Computed values

compound & symmetry & theory & highest zone-center phonon frequency with LO-TO splitting [1/cm] & LO phonon frequency at Γ [1/cm] & experiment \\
\hline
zinc-blende GaP & F-43m & PBE+D3 & 392 & 392 & zone-centre LO phonon 403 cm⁻¹ (300 K, Raman) \\